First-principles data

At the optB88-vdW level, monoclinic Pd$_{2}$Rb$_{3}$CsTe$_{4}$ (space group C2, No. 5) (remark: doubtful: it includes the strain energy of another functional's geometry) shows an energy of mixing from Cs2PdTe2 and Rb2PdTe2 in the Immm structure of 3.564 meV/atom.